According to r2SCAN+rVV10, the reaction H* + H* → H2(g) (recombinative desorption) at facing atoms of two dimer rows (Si-H and Si-H) on otherwise clean Si(001)-(2×1) surface (2.36 nm² surface cell) (remark: this method missed its lab check on barriers; a bare dimer is flat rather than buckled in some state; a spin crossing wasn't calculated; a state with two lone dangling bonds may have a lower, spin-polarized form; its electronic state is in doubt) has a forward reaction barrier, E$_{a}$,fwd of 2.55 eV and a reverse barrier from the adsorbed products of 0.45 eV. According to r2SCAN+rVV10, the reaction OH* + AcOH → OAc* + H2O (AcOH = acetic acid) on a-TiO$_{2}$ (4.1 OH/nm²) (1.46 nm² supercell) (remark: this method missed its lab check on barriers; one patch of a glass that a learned potential made) has a ΔE‡ (from the adsorbed state) of 0.19 eV and a transition-state energy relative to the separated reactants of -1.16 eV. According to rev-vdW-DF2//r2SCAN+rVV10, the reaction OH* + EtSH → SEt* + H2O (surface group's replacement) on hydroxylated hexagonal La2O3(0001), with 10.0 OH per nm² (1.20 nm² cell) (remark: not checked against measurements; a barrierless path may exist; a higher saddle may lie on the way; a lower path may exist; the product isn't quite the equation's; the saddle covers only a later part of the step) has an E$_{a}$ from an intermediate of 0.08 eV, a transition-state energy relative to the separated reactants of -0.67 eV, a backward barrier from an intermediate of 0.05 eV and a ΔE‡_overall, largest rise from any state to a subsequent one, desorption step included of 0.60 eV. According to ωB97M-V//r2SCAN+rVV10, the reaction O-Hf(NEtMe)3* + HCOOH → O-Hf(NEtMe)2(O2CH)* + HNEtMe (co-reactant's ligand exchange; following O-H* + Hf(NEtMe)4 → O-Hf(NEtMe)3* + HNEtMe; the grafted Hf is bonded to one O and one OH of the surface) on α-cristobalite SiO$_{2}$(101) surface with a single-silanol density of 4.9 nm⁻² (1.63 nm² surface cell) (remark: r2SCAN+rVV10 missed its lab check on barriers; a higher saddle may lie on the way; a lower path may exist; the saddle may be that of another motion) has a transition-state energy relative to the adsorbed state of 0.57 eV and a transition-state energy relative to the separated reactants of -0.17 eV. At the PBE0-D3(BJ) on r2SCAN+rVV10 geometries level, the reaction Si-N + H2S → Si-SH + H-N of one molecule with one Si-N bond in Si$_{3}$N$_{4}$ glass (averaged over 3 representative bonds) (remark: barely checked against measurements; a learned potential made the glass; probably about 0.2 eV too low, to judge by coupled cluster on molecules; many such bonds gave no path; at some sites the attacked bond doesn't fully break; at some sites the search may have missed a lower form; at some sites a higher saddle may lie on the way; at some sites it includes the molecule's move from another atom, where it may react more easily) shows an energy barrier relative to the most stable pre-reaction complex at the bond of 0.89 eV. At the r2SCAN+rVV10 level, the etch step (*Ge)2GeF2 + H2O(g) → (*Ge)GeF2(OH) + *GeH (H2O breaking the Ge-Ge back bond; once the site has reacted with 1 HF) on dimerized Ge(100)-(2×1) with one terminal Ge-H bond per dimer atom (1.28 nm² surface cell) (remark: this method missed its lab check on barriers) shows an intrinsic activation barrier (referenced to the adsorbed reactants) of 1.59 eV, a transition-state energy relative to the separated reactants of 1.21 eV, a backward activation energy E$_{a}$,b of 1.01 eV and an E$_{a}$,overall (largest value of later-state energy minus earlier-state energy) of 1.59 eV. At the rev-vdW-DF2//r2SCAN+rVV10 level, the reaction SiH3(NiPr2) → SiH3* + NiPr2* (dissociative adsorption) on bare Ru(0001) (1.01 nm² cell) (remark: r2SCAN+rVV10 missed its lab check on barriers; a barrierless path may exist; a higher saddle may lie on the way; a lower path may exist; other bonds change too) shows a barrier height with respect to the start of the path of 0.94 eV, a transition-state energy relative to the separated reactants of -2.31 eV and a ΔE‡_rev of 0.32 eV. At the rev-vdW-DF2//r2SCAN+rVV10 level, the reaction CH3* + H* → CH2* + H2(g) (elimination from an adsorbed fragment; the group's H leaves with the other site's H, and its C atom bonds to that site) at an atom of a step's edge and a top atom bonded to it (Si-CH3 and C-H) on H-covered 4H-SiC(000-1) with bilayer steps, apart from the reacting sites (2.62 nm² surface cell) (remark: not checked against measurements) shows a forward reaction barrier, E$_{a}$,fwd of 4.36 eV and a reverse barrier from the adsorbed products of 1.35 eV. According to HSE06-D3(BJ)//r2SCAN+rVV10, the etch step NF3(g) → F (on 2 Hf) + NF2 (on 1 Hf) (NF3 breaking its N-F bond) on clean m-HfO$_{2}$(001) (1.06 nm² surface cell) (remark: not checked against measurements; the surface is metastable, as it has a lower form) has a ΔE‡ relative to the adsorbed state of 0.43 eV, a transition-state energy relative to the separated reactants of 0.21 eV, an activation barrier in the reverse direction of 1.36 eV and an overall barrier height, max(E$_{j}$ − E$_{i}$) for state j after state i of 0.43 eV. According to optB88-vdW//r2SCAN+rVV10, the reaction Ru(tmm)(CO)3 → Ru(tmm)(CO)2* + CO* (Ru(tmm)(CO)3 = tricarbonyl(trimethylenemethane)ruthenium) on W (110), bare (1.13 nm² supercell) (remark: r2SCAN+rVV10 missed its lab check on barriers; the adsorbed molecule has a nearly broken bond) has a ΔE‡ (from the adsorbed state) of 0.39 eV. According to r2SCAN+rVV10, the reaction O-H* + SiH3Cl → O-SiH3* + HCl on amorphous Al2O3 with 7.2 OH per nm² (1.11 nm² cell) (remark: this method missed its lab check on barriers; a higher saddle may lie on the way; includes a surface proton's move; one patch of a glass that a learned potential made; other bonds change too; the saddle may be that of another motion; the slab has a lower form) has a ΔE‡ (from the adsorbed state) of 0.63 eV. According to RPBE//r2SCAN+rVV10, the reaction C-H* + MoO2Cl2 → C-MoO2Cl* + HCl (ligand exchange on a hydrogen-ended surface) on diamond(111), with one H on each top C atom (0.88 nm² surface cell) (remark: not checked against measurements) has a transition-state energy relative to the adsorbed state of 3.95 eV, a transition-state energy relative to the separated reactants of 4.05 eV, a reverse barrier from the adsorbed products of 1.66 eV and a ΔE‡_overall, largest rise from any state to a subsequent one, desorption step included of 4.05 eV. At the RPBE//r2SCAN+rVV10 level, the reaction N-AlMe(OiPr)* + H → N-AlMe* + iPrOH (ligand's removal by a hydrogen atom; following N-H* + AlMe2(OiPr) → N-AlMe(OiPr)* + CH4; the grafted Al is bonded to one N and one NH2 of the surface) on AlN(10-10) with full NH$_{2}$ coverage of the surface Al sites and full H coverage of the surface N sites (one per site) (0.93 nm² surface cell) (remark: not checked against measurements) shows a transition-state energy relative to the adsorbed state of 0.38 eV, a transition-state energy relative to the separated reactants of 0.35 eV, a reverse barrier from the adsorbed products of 0.10 eV and a ΔE‡_overall, largest rise from any state to a subsequent one, desorption step included of 0.38 eV. At the r2SCAN+rVV10 level, the reaction H2O(g) → OH* + H* (dissociative adsorption; OH goes to the Si atom and H to the Ge atom) at the two atoms of one dimer (bare Si and bare Ge) on otherwise H-terminated Si(001)-(2×1) (2.36 nm² surface cell) (remark: this method missed its lab check on barriers) shows a transition-state energy relative to the adsorbed state of 0.33 eV, a transition-state energy relative to the separated reactants of -0.47 eV and a ΔE‡_rev of 1.97 eV. According to ωB97M-V//r2SCAN+rVV10, the reaction O-H* + Ge2H6 → O-GeH2(GeH3)* + H2 on amorphous Si$_{2}$N$_{2}$O (1.7 NH$_{2}$/nm², 3.4 OH/nm², 3.4 NH/nm²) (1.18 nm² supercell) (remark: r2SCAN+rVV10 missed its lab check on barriers; its edge-sharing tetrahedra may be unusually reactive; one patch of a glass that a learned potential made; the slab has a lower form) has a ΔE‡ (from the adsorbed state) of 1.91 eV and a transition-state energy relative to the separated reactants of 1.35 eV. According to optB88-vdW//r2SCAN+rVV10, the reaction Mo(MeCp)(CO)2(NO) → Mo(MeCp)(CO)2* + NO* (Mo(MeCp)(CO)2(NO) = dicarbonyl(methylcyclopentadienyl)(nitrosyl)molybdenum) on Cu (111), bare (0.88 nm² supercell) (remark: r2SCAN+rVV10 missed its lab check on barriers; a structure isn't fully relaxed) has a ΔE‡ (from the adsorbed state) of 0.60 eV and a transition-state energy relative to the separated reactants of -0.20 eV.